First-principles data

We ran DFT-HSE06 on barium strontium vanadium oxide (BaSrV2O7) (C2, No. 5) (remark: doubtful: it includes the strain energy of another functional's geometry) and found that its energy of mixing from Sr2V2O7 and Ba2V2O7 in the C2/m structure is 0.445 meV/atom.